Within LDA, intermetallic SrBaAgBi (F-43m) is found to have a modulus of rigidity (Hill average) of 18.99 GPa, a Hill Young's modulus E_H of 48.79 GPa, a second-order elastic constant C11 of 63.59 GPa, a second-order elastic constant C12 of 24.90 GPa, a second-order elastic constant C44 of 18.75 GPa and a ν (Hill average) of 0.285.

BiSc4Sb3Se4 (I4mm) was studied in r²SCAN, where its atomic volume equals 24.7 Å^3/atom.

ordered Sc0.25Ga0.25Al0.5N (Cmmm) (at a pressure of 12 GPa) was studied in r2SCAN+rVV10, where its atomic volume equals 9.0 Å^3/atom.

As4Se5 (P21/m) was studied in r2SCAN+D3(BJ), where its lowest optical phonon frequency at Γ (imaginary shown as negative) equals 23.72 1/cm, its ε_∞ (isotropic average) equals 7.487 and its polarization-averaged long-wavelength refractive index equals 2.736.

BaCaMg (I4mm) was studied in PET-OMAD-S (machine-learned potential) (remark: without LO-TO splitting), where its highest optical phonon frequency at Γ equals 173 1/cm.

intermetallic Zr4Ta4ZnAu3 (I4mm) was studied in r²SCAN (remark: without LO-TO splitting), where its highest optical phonon frequency at Γ equals 202 1/cm.

Na3SbTe3 (R3m) was studied in GGA-PBEsol, where its atomic volume equals 32.3 Å^3/atom.

Within r²SCAN, the titanium niobium tantalum nitride TiNb2Ta2N5 (P3m1) (at the lattice parameters of TiNb2Mo2N5) is found to have a ρ_ph(300 K) in the ab plane of 30.18 μΩ·cm, a phonon contribution to the c-axis resistivity at 300 K of 158.6 μΩ·cm, a total EPC strength λ of 0.356 and an electron mean free path at 300 K of 12.38 nm.

CaZnLaAg (P4mm) was studied in GGA-PBEsol (remark: doubtful), where its ⟨v_F⟩ equals 3.350 10⁵ m/s.

SrIr3Ga2 (P6/mmm) was studied in optB86b-vdW, where its calculated energy gap equals 0.00 eV.

Within PET-OMat-S (machine-learned potential), B2NP (P-4m2) is found to have a lowest optical phonon frequency at Γ (imaginary shown as negative) of 397.9 1/cm.

WNbFe (Imma) was studied in HSE, where its density of states within about 0.2 eV of the Fermi energy equals 0.394 states/eV per atom, its degree of spin polarisation around E_F equals 11.04 % and its maximum site-projected spin moment equals 2.752 μ_B.

Within CHGNet 0.3.0 (machine-learned potential), In2Al2N2PAs (P1) is found to have a highest Γ-point phonon frequency of the simulation cell of 470.8 1/cm and an energy relative to the composition-weighted average of In4N2PAs and Al4N2PAs in their I-4 forms of -42.59 meV per atom.

Within HSE, Ga3SbS3 (Cm) is found to have a ΔH_f of -0.57 eV per atom.

the cesium iridium oxide Cs4IrO4 (C2/m) was studied in GGA-PBEsol, where its atomic volume equals 24.0 Å^3/atom.

Within GGA-PBEsol, the iron aluminum silicide Fe5Al4Si (P4/mmm) is found to have a unit cell dimension a of 2.813 Å, a c lattice constant of 14.17 Å, a ρ_calc of 6.148 g/cm^3 and a ⟨d_NN⟩ of 2.429 Å.